We ran r2SCAN+D4, at 0 K, by one route on BiBrSe in Pmn2₁ and found that its P_s is 17.8 μC cm⁻².

We ran PBEsol, at 0 K, by one route on delta-AlHO₂ in Pmn2₁ and found that its P_s is 23.0 μC cm⁻².

We ran r2SCAN+rVV10, at 0 K, by one route on Cl₃I₂Nb in P1̄ and found that its P_s is 0.0 μC cm⁻².

We ran r2SCAN, at 0 K, by one route on LuAgZnS3 in R3m and found that its P_s is 5.1 μC cm⁻².

When MoO3·H2O in P21 is calculated with r2SCAN+rVV10, at 0 K, by one route, the P_s is 36.3 μC cm⁻².

We ran r2SCAN, at 0 K, by one route on AgS₃ScZn in R3m and found that its P_s is 5.0 μC cm⁻².

When wurtzite-derived N₃SbZn₂ in Cmc2₁ is calculated with r2SCAN+rVV10, at 0 K, by one route, the P_s is 119.7 μC cm⁻².

We ran r2SCAN+rVV10, at 0 K, by one route on KH2AsO4 in Fdd2 and found that its P_s is 6.9 μC cm⁻². Experiment gives it a spontaneous polarisation of 5 μC/cm² (below Curie temperature of 96 K).

We ran r2SCAN+rVV10, at 0 K, by one route on Li₂NaNbSe₄ in C2/m and found that its P_s is 0.0 μC cm⁻².